Simulation summary

Crystal  Symmetry  System  Functional  Remark  Result
Co₃IrSi₄  R3  point defect Co_{Ir}⁰, 32 atoms per supercell, pure elements as reference  SCAN  doubtful: it includes the strain energy of another functional's geometry  formation enthalpy 0.39 eV
Al₂InSbSr(112̄0) surface  P3m1  4.5-Å-thick slab  DFT (LDA)  -  electron affinity (EA) 3.66 eV
S₂SeZn₃  P3m1  -  HSEsol  -  calculated bandgap energy 2.67 eV
Cl₆KRbW  F4̄3m  -  PET-MAD-S 1.6 (machine-learned potential)  -  largest normal-mode wavenumber at the simulation cell's Brillouin-zone center 348.8 1/cm
AlGa₂InO₆  R3  -  GW (G0W0@PBE)  -  calculated bandgap energy 4.43 eV
K2PtH4  I4/mmm  (100) surface, 8.5 Å film  DFT-PBEsol  -  electron affinity (EA) 2.35 eV
germanium monosulfide  -  point defect Sb_{S} in a sheet, 6.25% Sb substitution  DFT-PBE  -  calculated width of the largest electronic gap close to E_F 1.040 eV; calculated HOMO-LUMO energy gap ΔE_HL 0.000 eV
B20 cobalt monosilicide  P2₁3  point defect V_{Si}⁰, in the silicon-rich limit, using a cell of 32 atoms  DFT-r2SCAN  -  formation enthalpy 2.16 eV